Computed values

At the GW (G0W0@PBE) level, NaTaSO2 in P4/mmm shows a calculated direct gap Eg,dir of 2.339 eV.

At the DFT-r2SCAN level, Hf1 N5 Ti2 V2 in R-3m, rhombohedral (-0.8% uniaxial strain along [0001]) shows a lattice parameter a of 3.036 Å, a cell parameter along the c axis of 36.02 Å, a mass density of 7.730 g/cm³, an avg. NN distance rNN of 2.109 Å, a shortest Hf–X distance (X in the first shell) of 2.173 Å and a largest Hf–ligand distance in the first coordination shell of 2.173 Å.